{"formula": "AuAg2Sn", "sg": "P4/mmm, tetragonal", "case": "neutral Au-on-Ag antisite defect (AuAg), 32-atom supercell, elemental reference states", "xc": "vdW-DF-cx", "remark": "doubtful: it includes the strain energy of another functional's geometry", "ΔEf [eV]": -0.02}
{"formula": "K2PtC6N6", "sg": "P-31m, trigonal", "case": "As substitutional on C (AsC), substitution level 1/18", "xc": "optB86b-vdW", "remark": "doubtful", "theoretical maximum gap around the Fermi energy [eV]": 1.401}
{"formula": "PdAu4In", "sg": "P-1, triclinic", "xc": "DFT-r2SCAN", "volume [Å³ per atom]": 17.6}
{"formula": "KNaCdSnS4", "sg": "I-4, tetragonal", "xc": "PET-OMat-S+D3(BJ) (machine-learned potential)", "formation enthalpy [eV per atom]": -0.94}
{"formula": "NaAuC2", "sg": "P4/mmm, tetragonal", "xc": "DFT-PBEsol", "elastic stiffness coefficient c44 [GPa]": 2.62, "VRH Poisson's ratio": 0.288}
{"formula": "Rh3Pt12Cu", "sg": "P4/mmm, tetragonal", "xc": "PBEsol+SOC", "mean density of states in a window of roughly ±0.4 eV centred on EF [states/eV per atom]": 1.339}
{"formula": "Li2PbGeCl6", "sg": "R3, rhombohedral", "case": "Sb substitutional on Ge (SbGe), substitution level 1/4", "xc": "DFT-PBEsol", "net μ_spin per cell [Bohr magnetons]": 1, "largest single-site spin moment (m_max) [Bohr magnetons]": 0.342}
{"formula": "Mo4Mn5CrFe2", "sg": "C2/m, monoclinic", "xc": "PET-OMat-S (machine-learned potential)", "remark": "doubtful: the cell and its end members may not have kept one structure", "ΔH_mix relative to Mo2Cr3Fe (R-3m) and Mo2Mn3Fe (R-3m) [meV per atom]": -6.659}
{"formula": "Ag2CdGeSeTe3 (010) surface", "sg": "Cm, monoclinic", "case": "8.8 Å slab", "xc": "DFT-HSE06", "surface energy per unit area [J/m²]": 0.31}
{"formula": "InSbSe2 (11-20) surface", "sg": "R-3m, rhombohedral", "case": "18.7 Å slab", "xc": "DFT-PBEsol", "surface energy per unit area [J/m²]": 0.39}
{"formula": "Hf3Ni2Ge4", "sg": "C2/m, monoclinic", "xc": "DFT-HSE06", "formation enthalpy [eV per atom]": -0.63}
{"formula": "Al7P2As5", "sg": "Cm, monoclinic", "case": "neutral vacancy on the As sublattice (VAs) (site 3 of 5), calculated in a cell of 42 atoms", "xc": "r2SCAN+D3(BJ)", "net μ_spin per cell [Bohr magnetons]": 1, "largest single-site spin moment (m_max) [Bohr magnetons]": 0.074}
{"formula": "Li2YLuF8", "sg": "I-4, tetragonal", "xc": "PET-MAD-S 1.6+D3(BJ) (machine-learned potential)", "polycrystalline transverse sound velocity [km s⁻¹]": 2.608, "ΘD (elastic) [K]": 385.1}
{"formula": "MgRh2", "sg": "Fd-3m", "case": "Ca substituting for Mg, 1 in 8", "xc": "LAK", "mean density of states in a window of roughly ±0.4 eV centred on EF [states/eV per atom]": 0.841}
{"formula": "Y2Sc6Sb3As5", "sg": "Imm2, orthorhombic", "xc": "DFT-PBEsol", "theoretical E_gap [eV]": 0.00}
{"formula": "Ga4AlN2As3", "sg": "R3m", "case": "neutral N vacancy (next to 4 Ga), 30-atom cell", "xc": "DFT-HSE06", "mean density of states in a window of roughly ±0.4 eV centred on EF [states/eV per atom]": 0.155}
{"formula": "Sn2SeSTe2", "sg": "Pm, monoclinic", "xc": "DFT (LDA)", "remark": "doubtful: this method may have relaxed the cell to another structure than the given one", "volume [Å³ per atom]": 26.9}
{"formula": "Sc6MoO12", "sg": "R-3, rhombohedral", "case": "Sn substitutional on Sc (SnSc), substitution level 1/18", "xc": "DFT-PBEsol", "energy of substitution [eV]": 5.65}
{"formula": "TaW3", "case": "(010) slab, ≈9-Å-thick layer, film plane {110} in the underlying cubic frame", "xc": "DFT-HSE06", "theoretical E_gap [eV]": 0.00}
{"formula": "HfTi2NbN4", "sg": "P4mm, tetragonal", "xc": "v2-sregTM", "mean density of states in a window of roughly ±0.4 eV centred on EF [states/eV per atom]": 0.402}
{"formula": "Ga2Al3N2P3", "sg": "P1, triclinic", "xc": "DFT-r2SCAN", "unit cell dimension a [angstrom]": 3.560, "b [angstrom]": 4.930, "unit-cell parameter c [angstrom]": 9.573}
{"formula": "LiMn2Rh3", "sg": "P4/mmm, tetragonal", "xc": "v2-sregTM", "mean density of states in a window of roughly ±0.4 eV centred on EF [states/eV per atom]": 0.866, "spin polarisation of the electronic states near the Fermi level [%]": 55.64, "largest single-site spin moment (m_max) [Bohr magnetons]": 3.359}
{"formula": "FrMnO6At", "sg": "P312, trigonal", "case": "neutral Mn self-interstitial (Mn_i), calculated in a cell of 27 atoms", "xc": "BEEF-vdW", "remark": "not the ground state", "net μ_spin per cell [Bohr magnetons]": 12.07, "largest single-site spin moment (m_max) [Bohr magnetons]": 4.494}
{"formula": "Nb4MoS10", "sg": "R3m, rhombohedral", "case": "neutral vacancy on the Nb sublattice (VNb) (site 4 of 4), calculated in a cell of 45 atoms", "xc": "r2SCAN+D3(BJ)", "average outward displacement of the defect's nearest neighbors [angstrom]": -0.105, "largest atomic shift in the host crystal [angstrom]": 1.174}
{"formula": "Mg14ZnGa", "sg": "P-6m2, hexagonal", "xc": "DFT-r2SCAN", "mean density of states in a window of roughly ±0.4 eV centred on EF [states/eV per atom]": 0.340}
{"formula": "Ag2ZnCl4", "sg": "I-4, tetragonal", "case": "neutral vacancy on the Ag sublattice (VAg) (site 1 of 2), 35-atom supercell, elemental reference states", "xc": "DFT-r2SCAN", "ΔEf [eV]": 1.43}
{"formula": "TaMoW2B2", "sg": "Cmmm, orthorhombic", "xc": "DFT-r2SCAN", "mean density of states in a window of roughly ±0.4 eV centred on EF [states/eV per atom]": 0.400, "ΔH_mix relative to TaWB (P4/mbm) and MoWB (P4/mbm) [meV per atom]": -9.832}
{"formula": "Hf3RhCu2Al3", "sg": "P31m, trigonal", "case": "Ag substitutional on Rh (AgRh), substitution level 1/6", "xc": "DFT-r2SCAN", "mean density of states in a window of roughly ±0.4 eV centred on EF [states/eV per atom]": 0.522}
{"formula": "RhCoCu2Al6", "sg": "P3m1, trigonal", "case": "Fe substitutional on Al (FeAl) (next to 6 Al, 1 Co, 1 Cu and 3 Rh), substitution level 1/18", "xc": "DFT-HSE06", "remark": "doubtful", "energy of substitution [eV]": 0.74}
{"formula": "Nb5Pd4As4", "case": "(110) slab, ≈7 Å thick, Pd → Pt substitution at the outermost Pd sites", "xc": "DFT-r2SCAN", "mean density of states in a window of roughly ±0.2 eV centred on EF [states/eV per atom]": 0.495}
{"formula": "Cs2ZnCl5", "sg": "P4/mmm, tetragonal", "xc": "SevenNet-l3i5 (machine-learned potential)", "volume [Å³ per atom]": 35.4}
{"formula": "SrCaSi", "sg": "F-43m, cubic", "case": "neutral Ca-on-Sr antisite defect (CaSr), 24-atom supercell, elemental reference states", "xc": "DFT-PBEsol", "ΔEf [eV]": -0.11}